First-principles data

Calculations on B2NP (space group P-6m2, #187) (at p = 3 GPa) with BLYP+D3(BJ) yield a hole effective mass (harmonic mean over directions) of 0.118 mₑ.

With rev-vdW-DF2, we obtain for BiSbSe2Te (space group P2/m, #10) a hole effective mass (harmonic mean over directions) of 0.152 mₑ.

Calculations on Ge2Sc2Te5 (space group Cm, #8) with vdW-DF yield a hole effective mass (harmonic mean over directions) of 0.337 mₑ.

Calculations on GeSi2N4 (space group R3m, #160) (at p = 16 GPa) with r2SCAN yield a hole effective mass (harmonic mean over directions) of 0.832 mₑ.

Calculations on K2AgAlCl6 (space group Fm-3m, #225) (+0.8% (001) biaxial strain) with PBEsol (remark: doubtful) yield a hole effective mass (harmonic mean over directions) of 0.976 mₑ.

With r2SCAN, we obtain for Pb3S2Se (space group P31m, #157) a hole effective mass (harmonic mean over directions) of 0.256 mₑ.

Calculations on Pb2MgMoO6 (space group Fm-3m, #225) with PBE yield a hole effective mass (harmonic mean over directions) of 0.467 mₑ and an energy difference ΔE with respect to the I4/m phase of 11.14 meV atom⁻¹.

Calculations on PbSi9 (space group I-4, #82) ([110]–[001] shear strain: +3.6%) with r2SCAN yield a hole effective mass (harmonic mean over directions) of 0.219 mₑ, a strain energy of 6.370 meV atom⁻¹ and a τ of 2.626 GPa.

Calculations on HfTiO4 (space group Pmc21) (+0.75% biaxial strain in the (100) plane) with r2SCAN yield a hole effective mass (harmonic mean over directions) of 3.506 mₑ, a strain energy of 0.915 meV atom⁻¹ and a direction-averaged in-plane stress σip (positive for tension) of 1.100 GPa.

Calculations on LiLa4AuO8 (space group Cmmm) with PBEsol yield a hole effective mass (harmonic mean over directions) of 4.173 mₑ.

Calculations on InGaP2 (space group P3m1, #156) (-0.75% (10-10) biaxial strain) with PBE yield a hole effective mass (harmonic mean over directions) of 0.172 mₑ, a strain energy of 1.230 meV atom⁻¹ and a direction-averaged in-plane stress σip (positive for tension) of -1.055 GPa.

Calculations on Ta2O5 (space group Cm, #8) ([010]–[001] shear strain: +4.5%) with PBEsol (remark: doubtful) yield a hole effective mass (harmonic mean over directions) of 2.349 mₑ.

With PBEsol, we obtain for α-NaN3 (at p = 1.5 GPa) a hole effective mass (harmonic mean over directions) of 2.263 mₑ.

Calculations on YScB2O6 (space group R-3, #148) with LDA yield a hole effective mass (harmonic mean over directions) of 1.507 mₑ.

With PBE, we obtain for Ga3AlO6 (space group R3, #146) (+2% (0001) biaxial strain) a hole effective mass (harmonic mean over directions) of 1.735 mₑ, a strain energy of 10.23 meV atom⁻¹ and a direction-averaged in-plane stress σip (positive for tension) of 8.629 GPa.

With PBE, we obtain for MgZn4Se5 (space group R3m) (on the lattice of CdZn4Se5) a hole effective mass (harmonic mean over directions) of 0.272 mₑ.

Calculations on LiInHf2O6 (space group Pmm2) (at 12 GPa) with rev-vdW-DF2 yield a hole effective mass (harmonic mean over directions) of 1.796 mₑ.

Calculations on W4SSe7 (space group Pm, #6) ([010]–[001] shear strain: +1.2%) with GFN1-xTB (tight binding) yield a hole effective mass (harmonic mean over directions) of 0.794 mₑ, a strain energy of 0.138 meV atom⁻¹ and a τ of 0.199 GPa.

Calculations on CsAlSiO4 (space group Pnc2, #30) with RPBE yield a hole effective mass (harmonic mean over directions) of 4.913 mₑ.

With PBEsol, we obtain for Zn2SiGeN4 (space group Pc) (-1% biaxial strain in the (001) plane) (remark: doubtful) a hole effective mass (harmonic mean over directions) of 1.069 mₑ.

With AM05, we obtain for GaBN2 (space group P-4m2, #115) a hole effective mass (harmonic mean over directions) of 0.552 mₑ, a polycrystalline shear modulus in the Voigt-Reuss-Hill approximation of 180.6 GPa, a Hill Young's modulus EH of 440.4 GPa, an elastic constant C11 of 535.3 GPa and an elastic constant C12 of 52.61 GPa.

Calculations on GaAlWO6 (space group P-421m, #113) with PBE yield a hole effective mass (harmonic mean over directions) of 1.743 mₑ, a polycrystalline shear modulus in the Voigt-Reuss-Hill approximation of 112.0 GPa, a Hill Young's modulus EH of 284.2 GPa, an elastic constant C11 of 280.9 GPa and an elastic constant C12 of 167.6 GPa.

Calculations on GeSi3O8 (space group Immm) (+3% shear strain between [010] and [001]) with r2SCAN yield a hole effective mass (harmonic mean over directions) of 1.341 mₑ.

Calculations on hexagonal BN (+2% strain along [11-20], no Poisson relaxation) with rev-vdW-DF2 (remark: doubtful) yield a hole effective mass (harmonic mean over directions) of 0.983 mₑ.